Simulation summary

compound & space group & system & functional & remark & result \\
\hline
formation of a rearranged TiH$_2$Cl⁺ ion via e⁻ + TiH$_3$Cl → TiH$_2$Cl⁺ + H + 2e⁻ in the gas phase & - & - & B2GP-PLYP-D3(BJ)//ωB97X-D3(BJ) & not checked against measurements & thermochemical threshold E$_{th}$(0 K) 9.62 eV \\
Ni + Ga system (two neutral atoms in free space) & - & lowest electronic state found, classical scattering by the repulsive part of the potential, by centre-of-mass energy & scalar-relativistic ωB97M-V & not checked against measurements & momentum transfer cross-section σ$_{mt}$ at a collision energy of 100 eV 3.55 Å²; momentum transfer cross-section σ$_{mt}$ at a collision energy of 300 eV 2.24 Å²; momentum transfer cross-section σ$_{mt}$ at a collision energy of 1000 eV 1.19 Å²; momentum transfer cross-section σ$_{mt}$ at a collision energy of 3000 eV 0.602 Å² \\
Ti(NH$_2$)Cl$_3$(a) → Ti(NH)Cl$_3$(a) + H(a) on TiN(100)-N/Ti & - & - & rev-vdW-DF2 & this method puts whole depositions too far uphill & Δ$_r$E for separately adsorbed species 0.87 eV \\
zinc-blende GeSi & F$\bar{4}$3m & Si-site Hf ($\mathrm{Hf_{Si}}$) & G₀W₀@r2SCAN + r2SCAN relaxation energies & spin-orbit coupling matters here, and is left out; less sure for a partly filled d or f shell; a charge may not be stable; not converged with the cell's size; not checked against measurements & (+/0) level relative to the valence band maximum -0.04 eV \\